Computed values

amorphous InGaZnO4, O atom (bonded to 2 In, 1 Ga and 1 Zn; to 1 In, 1 Ga and 1 Zn without the defect; 3.98 Å from the defect) at an O vacancy holding one H (charge +1; as H on metal; the missing O was bonded to 1 In, 1 Ga and 2 Zn; nearest metals Ga at 1.9 Å, In at 2.3 Å, Zn at 2.6 Å, Zn at 3.1 Å and In at 3.6 Å) by LAK on r2SCAN geometries (remark: such values missed their lab check; a learned potential made the glass; includes a lasting rearrangement of the glass) => C_Q(¹⁷O) 2.34 MHz